Computed values

formula & space group & functional & energy above the rivals' mixture by the RPA [meV per atom] \\
\hline
Rh5Ga2As & Pbam & the RPA on the rivals' mixture (on r2SCAN's orbitals) & -7 \\
BeAl2SiN4 & I-42m & the RPA on the rivals' mixture (on r2SCAN's orbitals) & 57 \\